Calculated properties

CdZnPtRh in Pmmm, on the lattice of RhPtZnIn by r2SCAN → density of electronic states g(E) within roughly 0.2 eV on either side of the Fermi level 0.406 states/eV per atom, direction-averaged ωp 5.706 eV, product of resistivity and electron mean free path, averaged over directions 11.64 10⁻¹⁶ Ω m²